Simulation summary

We ran r2SCAN+rVV10 on V$_{2}$Se$_{3}$ (space group #12) and found that its elastic constant C$_{11}$ is 41.0 GPa, its elastic constant C$_{12}$ is 12.2 GPa, its elastic constant C$_{13}$ is 8.1 GPa, its elastic constant C$_{22}$ is 153 GPa, its elastic constant C$_{23}$ is 13.3 GPa and its elastic constant C$_{33}$ is 161 GPa. When SrVSeO$_{6}$ (space group #163) is calculated with r²SCAN, the volume is 12.8 Å³ per atom. When YHfPt$_{6}$ (space group #123) is calculated with r²SCAN, the shortest Hf–Pt distance is 2.81 angstrom, the Pt–Pt nearest-neighbor distance is 2.81 angstrom and the shortest Y–Pt distance is 2.86 angstrom. When Sr$_{4}$AlTaO$_{8}$ (space group #65) is calculated with HSE06, the calculated minimum vertical gap between the valence and conduction bands is 5.13 eV, the calculated band gap with SOC is 4.95 eV and the calculated spin-orbit-corrected direct band-gap energy is 5.09 eV.